First-principles data

Task: estimate the DFT (r2SCAN) result for a Ga atom (bonded to 4 O; to 5 O without the defect; 2.24 Å from the defect) at an O vacancy (charge 0; the missing O was bonded to 4 Ga; nearest metals Ga at 1.4 Å, Ga at 2.0 Å, Ga at 2.1 Å, Ga at 2.2 Å and Ga at 3.4 Å) in amorphous Ga2O3 (remark: not checked against measurements; a learned potential made the glass; with the core hole its sign may differ).
Answer: initial-state Ga 1s core-level binding energy shift relative to the Ga average in the defect-free film 0.35 eV and defect-induced initial-state shift in the Ga 1s binding energy of the same atom 0.29 eV

Task: estimate the DFT (r2SCAN) result for a Ga atom (with a share of the trapped electrons; neighbours O at 1.83, 1.88 and 1.89 Å; nearest metal In at 2.57 Å; 2.67 Å from the defect) at an O vacancy holding one H (charge -1; as H on metal; the missing O was bonded to 2 Ga and 1 Zn; nearest metals Zn at 1.9 Å, Ga at 2.0 Å, Ga at 2.7 Å, Ga at 3.2 Å and In at 3.4 Å) in amorphous In-Ga-Zn oxide (In:Ga:Zn = 1:3:2) (remark: not checked against measurements; a learned potential made the glass; metals trap two of the electrons, and in HSE06 such forms are almost never as stable as charge +1; without the cell's charged background, about 0.2 eV higher per unit of positive charge; with the core hole its sign may differ).
Answer: initial-state Ga 1s core-level binding energy shift relative to the Ga average in the defect-free film -0.12 eV and defect-induced initial-state shift in the Ga 1s binding energy of the same atom 0.09 eV

Task: estimate the DFT (r2SCAN) result for a Ga atom (bonded to 4 O; 2.76 Å from the defect) at interstitial H (charge -1; as H on metal; nearest metals Ga at 1.5 Å, Ga at 2.8 Å, Zn at 3.0 Å, Ga at 3.1 Å and Zn at 3.7 Å) in InGaZnO4 (amorphous, low density, 5.24 g/cm³) (remark: not checked against measurements; a learned potential made the glass; usually not the lowest form at this charge; without the cell's charged background, about 0.2 eV higher per unit of positive charge; with the core hole its sign may differ).
Answer: initial-state Ga 1s core-level binding energy shift relative to the Ga average in the defect-free film -0.51 eV and defect-induced initial-state shift in the Ga 1s binding energy of the same atom -0.43 eV

Q: What does DFT (r2SCAN) give for a Ga atom (bonded to 4 O; 3.64 Å from the defect) at an O vacancy (charge +2; the missing O was bonded to 2 In and 1 Ga; nearest metals In at 2.1 Å, In at 2.4 Å, Ga at 2.6 Å, Ga at 3.6 Å and In at 3.7 Å) in indium gallium oxide (amorphous, 1 In per 1 Ga) (remark: not checked against measurements; a learned potential made the glass; includes a lasting rearrangement of the glass; without the cell's charged background, about 0.2 eV higher per unit of positive charge; with the core hole its sign may differ)?
A: The initial-state Ga 1s core-level binding energy shift relative to the Ga average in the defect-free film is -0.45 eV and the defect-induced initial-state shift in the Ga 1s binding energy of the same atom is -0.21 eV.

Q: What does DFT (r2SCAN) give for a Ga atom (neighbours O at 1.80, 1.81, 1.86 and 1.94 Å; nearest metal Zn at 3.16 Å; 2.41 Å from the defect) at interstitial H (charge +1; as a hydroxyl; nearest metals Ga at 2.4 Å, Zn at 2.5 Å, Zn at 2.6 Å, Zn at 2.8 Å and Ga at 2.9 Å) in amorphous In-Ga-Zn oxide (In:Ga:Zn = 1:1:2) (remark: not checked against measurements; a learned potential made the glass; without the cell's charged background, about 0.2 eV higher per unit of positive charge; with the core hole its sign may differ)?
A: The initial-state Ga 1s core-level binding energy shift relative to the Ga average in the defect-free film is 0.17 eV and the defect-induced initial-state shift in the Ga 1s binding energy of the same atom is 0.47 eV.

Q: What does DFT (r2SCAN) give for a Ga atom (bonded to 4 O; 3.39 Å from the defect) at interstitial H (charge -1; as H on metal; nearest metals Ga at 1.7 Å, Ga at 2.0 Å, Ga at 2.5 Å, Zn at 2.9 Å and Ga at 3.1 Å) in gallium zinc oxide (amorphous, 5 Ga per 1 Zn) (remark: not checked against measurements; a learned potential made the glass; usually not the lowest form at this charge; without the cell's charged background, about 0.2 eV higher per unit of positive charge; with the core hole its sign may differ)?
A: The initial-state Ga 1s core-level binding energy shift relative to the Ga average in the defect-free film is -0.05 eV and the defect-induced initial-state shift in the Ga 1s binding energy of the same atom is -0.25 eV.

Task: estimate the DFT (r2SCAN) result for a Ga atom (bonded to 4 O; 3.79 Å from the defect) at interstitial H (charge -1; as a hydroxyl; nearest metals In at 2.5 Å, Zn at 2.6 Å, Ga at 2.6 Å, In at 2.6 Å and In at 3.0 Å) in amorphous oxide with a metal composition of In:Ga:Zn = 2:1:1 (remark: not checked against measurements; a learned potential made the glass; it may ionize in a larger cell; metals trap two of the electrons, and in HSE06 such forms are almost never as stable as charge +1; includes a lasting rearrangement of the glass; without the cell's charged background, about 0.2 eV higher per unit of positive charge; with the core hole its sign may differ).
Answer: initial-state Ga 1s core-level binding energy shift relative to the Ga average in the defect-free film 0.01 eV and defect-induced initial-state shift in the Ga 1s binding energy of the same atom -0.31 eV